Compound, Symmetry, System, Functional, Remark, Result
BaSb2Te4, "R-3m, no. 166", -, LDA, without LO-TO splitting, ω_max(Γ) 173 cm-1
Ca-Ni-In-Zn compound CaNi2InZn2, "P-3m1, no. 164", -, vdW-DF2, -, bulk elastic modulus 53 GPa
Cu2CdGeSeTe3, Cm, -0.75% biaxial strain in the (001) plane, MACE-MPA-0 (machine-learned potential), -, E(ε) − E(0) 0.506 meV atom⁻¹; mean biaxial stress (tension positive) -0.380 GPa
AlGaAsSb, "Pmc21, no. 26", -, PET-OMAD-S (machine-learned potential), without LO-TO splitting, ω_max(Γ) 341 cm-1
BAl4As4Sb, "I-4m2, no. 119", -, r2SCAN, -, theoretical density 4.045 g cm⁻³; average nearest-neighbor distance ⟨dNN⟩ 2.404 Å; a 3.943 Å; c-axis length 28.53 Å; average distance from the B site to its 4 nearest neighbors 2.266 Å
Ti-Au-In compound TiAuIn, "F-43m, no. 216", -, WC, -, c44 56.20 GPa; Poisson's ratio νH in the Hill approximation 0.332; polycrystalline longitudinal sound velocity 4.311 km s⁻¹; polycrystalline transverse sound velocity 2.164 km s⁻¹; Debye temperature ΘD from the average sound velocity 264.4 K
BaNiRhP2 (barium nickel rhodium phosphide), "I-4m2, no. 119", -, AM05, -, cell volume per atom 18.7 Å3/atom
AuTa4SiC2, "P-6m2, no. 187", -, PBEsol, -, ρ(300 K) 40.1 μΩ·cm
Sr3Al2As4, C2/c, -, HSE06, -, computed electronic band gap 1.80 eV
Zn4HgSeTe4, "Cm, no. 8", +1.5% biaxial strain in the (001) plane, PBEsol, -, cell volume per atom 28.2 Å3/atom
BaSrAu2P2 (barium strontium gold phosphide), "P-3m1, no. 164", -, PET-OMAD-S (machine-learned potential), without LO-TO splitting, ω_max(Γ) 221 cm-1
CsBrF6, "R-3m, no. 166", +2.25% biaxial strain in the (11-20) plane, HSE06, -, a 5.981 Å; c-axis length 16.51 Å; theoretical density 3.245 g cm⁻³; average nearest-neighbor distance ⟨dNN⟩ 2.046 Å; minimum first-shell distance around Cs 3.340 Å; maximum first-shell Cs–neighbour separation r_max 3.444 Å
GaInKNaF6, "F-43m, no. 216", -, HSE06, -, computed electronic band gap 5.15 eV
Ba2CaNbSe6 (barium calcium niobium selenide), "C2/m, no. 12", -, MACE-MPA-0 (machine-learned potential), doubtful: it relaxed to a cell whose proportions differ from the given one's by over 8%, lowest zone-center optical phonon frequency (negative if imaginary) -31.93 cm-1
Ti2HfSiC4, "P3m1, no. 156", -0.8% biaxial strain in the (0001) plane, r2SCAN, -, "computed direct gap Eg,dir 1.097 eV"
Zr2VB4 (zirconium vanadium boride), "Immm, no. 71", on the lattice of Ta2VB4, HSEsol, -, computed electronic band gap 0.00 eV
Si7C, "P-4m2, no. 115", +1% biaxial strain in the (001) plane, CHGNet 0.3.0 (machine-learned potential), doubtful: it relaxed to a cell whose proportions differ from the given one's by over 8%, cell volume per atom 17.0 Å3/atom
Mg4S2SeTe, "I-42m, no. 121", -, r2SCAN, without LO-TO splitting, ω_max(Γ) 318 cm-1
MgZnSe2, R-3m, -3.6% biaxial strain in the (10-10) plane, LDA, -, E(ε) − E(0) 25.92 meV atom⁻¹; mean biaxial stress (tension positive) -6.355 GPa
CaZrO3, R3c, -, PBEsol, -, Debye temperature ΘD from the average sound velocity 573.8 K
Ta-Co-Ir-Al compound TaCoIrAl, "Pmmm, no. 47", on the lattice of TaRuIrAl, PBEsol, -, lowest zone-center optical phonon frequency (negative if imaginary) 54.88 cm-1
NaI2 (sodium iodide), "C2/m, no. 12", -, HSE06, -, cell volume per atom 40.2 Å3/atom
Mg4Cu4Sn3Sb (magnesium copper tin antimonide), "P-43m, no. 215", -, PET-OMAD-S (machine-learned potential), -, cell volume per atom 19.4 Å3/atom
Ba3Au2Zn2As4 (barium gold zinc arsenide), "P-3m1, no. 164", +1.5% uniaxial strain along [1-100], BEEF-vdW, without LO-TO splitting, ω_max(Γ) 190 cm-1
KNa2ZnH5 (potassium sodium zinc hydride), "Immm, no. 71", -1.5% biaxial strain in the (001) plane, r2SCAN+D3(BJ)-ATM, -, static dielectric constant κ 12.3
Y-Mg-La compound YMgLa2, "Fm-3m, no. 225", -, MACE-MPA-0 (machine-learned potential), without LO-TO splitting, ω_max(Γ) 177 cm-1
Li2CaCd2Te4 (lithium calcium cadmium telluride), "C2/m, no. 12", -, r2SCAN, -, static dielectric constant κ 15.3
Fe-Pd-Pt compound Fe4PdPt3, "I4/mmm, no. 139", -, PBEsol, -, polycrystalline transverse sound velocity 2.703 km s⁻¹; Debye temperature ΘD from the average sound velocity 378.7 K
SrV2PdSe8 (strontium vanadium palladium selenide), "P-3, no. 147", -, LDA+U, -, c33 67.29 GPa; c44 20.34 GPa; Poisson's ratio νH in the Hill approximation 0.356; polycrystalline longitudinal sound velocity 3.504 km s⁻¹; polycrystalline transverse sound velocity 1.655 km s⁻¹; Debye temperature ΘD from the average sound velocity 195.1 K
PtCs2F2Br2, "Pmm2, no. 25", -, PBEsol, -, bulk elastic modulus 13 GPa
Hf-Ru-Ir-Al compound HfRuIrAl, "F-43m, no. 216", -, rev-vdW-DF2, without LO-TO splitting, ω_max(Γ) 281 cm-1
Sc-Ni-Al-In compound Sc2Ni8AlIn, "Immm, no. 71", -, HSE06, -, computed electronic band gap 0.00 eV